Simulation summary

## Li2Si2O5 [Ccc2]
HSE06 results
calculated E_gap: 7.13 eV

## MgTlIn2 [P4/mmm]
PBEsol results
calculated E_gap: 0.00 eV

## Al2CO [Pmc21]
r²SCAN results
energy separation between the highest and second-highest valence bands at the VBM k-point: 0.62 eV
smallest vertical energy difference between the electron band and the next band near the CB edge: 0.46 eV
closest approach in energy of the top valence band to the next lower band around the VBM: 0.29 eV

## CuSi2P3 [Cmc21]
r²SCAN+rVV10 results
effective hole mass mh* along the direction of largest mass: 1.42 m0
energy separation between the highest and second-highest valence bands at the VBM k-point: 0.03 eV
minimum CB to CB+1 separation ΔE_min around the CBM: 0.00 eV
closest approach in energy of the top valence band to the next lower band around the VBM: 0.00 eV
average effective mass of the heavier carrier: 0.68 m0
contrast between the preferred directions of electrons and holes: 3.1

## BaCaSn [Pnma], gap: own, wavelength: 589, thickness: 500
r²SCAN+rVV10 results
calculated absorption onset relative to the band gap: 0.05 eV
calculated Kane energy at the minimum direct band gap: 1.38 eV
polarization-dependent absorption edge shift: 0.46 eV
optical absorption coefficient α at 589 nm: 41.61 per μm
theoretical maximum solar cell efficiency for a film 500 nm thick: 13.2 %
n(589 nm): 3.60

## LuRhH3 [Pm-3m]
PBEsol with the coupling to phonons results
linear specific heat coefficient: 5.69 mJ/(mol K²)

## Na3POS3 [Cmc21]
r²SCAN results
calculated E_gap: 3.42 eV

## KLaO2 [Fd-3m]
PBEsol, Reuss's bound at 300 K results
Reuss-averaged bulk modulus at 300 K (PBEsol): 75.1 GPa

## CuGaAl [F-43m]
r²SCAN results
V/N: 15.6 A^3/atom

## TaVRe2 [Fm-3m]
r²SCAN results
ρ(300 K) for 8 nm × 8 nm wire from r2SCAN: 36.1 uOhm cm

## Na2PoTe [Cmcm]
r²SCAN, of the electrons alone, at long wavelengths results
refractive index anisotropy (Δn): 0.965
refraction index: 2.620

## Li2BeCl4 [I-42m]
r²SCAN results
remark: without LO-TO splitting
top zone-centre optical mode: 543 1/cm